Calculated properties

Formula	Symmetry	Case	Method	Calculated energy band gap [eV]
Zr₂Ta₂C₃	No. 12	at 4.5 GPa	DFT (r2SCAN)	0.00
ZnGeSe	P3m1	-	hybrid DFT (HSE06)	0.00